{"compound": "FeSi-type ruthenium monosilicide(001)", "system": "7.1 Å thick film", "method": "PBE", "E_vac − EF [eV]": 4.68}
{"compound": "lacunar spinel Mo₄GaS₈", "space_group": "F-43m", "method": "PBEsol", "magnetic moment [μB/atom]": 0.04}